DFT results

cubic Au1 Cr4 In1 Se8 (F-43m, #216); MACE-MPA-0 (machine-learned potential); lowest optical phonon at the zone centre (negative if imaginary) 47.56 cm⁻¹
3R-CuInO2, +1.6% biaxial strain in the (11-20) plane; PBEsol+D3; lowest optical phonon at the zone centre (negative if imaginary) 112.3 cm⁻¹
cubic O4 Si1 Zr1 (F-43m, #216), at 5 GPa; rigid-ion Morse (force field); lowest optical phonon at the zone centre (negative if imaginary) -111.3 cm⁻¹
tetragonal Ag1 In2 Li1 Se4 (I-4, #82); PBE+D3; lowest optical phonon at the zone centre (negative if imaginary) 37.00 cm⁻¹
rhombohedral ordered GaTe0.5Se0.5 (R3m, #160), -2.25% biaxial strain in the (0001) plane; MACE-MPA-0+D3(BJ) (machine-learned potential); lowest optical phonon at the zone centre (negative if imaginary) 52.07 cm⁻¹
cubic C (Fd-3m, #227), +2% biaxial strain in the (001) plane, other dimensions held; DFT (LDA); lowest optical phonon at the zone centre (negative if imaginary) 1279 cm⁻¹
hexagonal Br1 Cl2 Rb3 (P-6m2, #187); PBE+D3(BJ); lowest optical phonon at the zone centre (negative if imaginary) 45.65 cm⁻¹
tetragonal rutile SnO2, +1.5% uniaxial strain along [001]; DFT-PBE; lowest optical phonon at the zone centre (negative if imaginary) 110.5 cm⁻¹
Be3Al (P-6m2); MACE-MPA-0 (machine-learned potential) (remark: doubtful: it relaxed to a cell whose proportions differ from the given one's by over 8%); lowest optical phonon at the zone centre (negative if imaginary) 194.2 cm⁻¹
Ba2HgO3 (C2/c); DFT-PBE; lowest optical phonon at the zone centre (negative if imaginary) 30.12 cm⁻¹
trigonal ordered LuIn0.5Ga0.5O3 (P-3m1, #164), on the lattice of Sc2InGaO6; DFT-PBEsol; lowest optical phonon at the zone centre (negative if imaginary) -195.4 cm⁻¹; mean electronic relative permittivity 4.752; long-wavelength refractive index (mean over directions) 2.180
cubic Cd3 Ga1 N1 (Pm-3m, #221); DFT (r2SCAN); lowest optical phonon at the zone centre (negative if imaginary) -42.51 cm⁻¹
Ga2NP (P3m1), +2.4% uniaxial strain along [0001], other dimensions held; PET-MAD-S 1.6 (machine-learned potential); lowest optical phonon at the zone centre (negative if imaginary) 105.0 cm⁻¹
monoclinic Au1 Cu1 In4 Sn4 (C2, #5); PET-OMat-S (machine-learned potential); lowest optical phonon at the zone centre (negative if imaginary) 33.60 cm⁻¹
3R-MoS2; r2SCAN+rVV10; lowest optical phonon at the zone centre (negative if imaginary) 287.4 cm⁻¹
hexagonal Nb1 Se4 W1 (P-6m2, #187); rVV10; lowest optical phonon at the zone centre (negative if imaginary) 20.13 cm⁻¹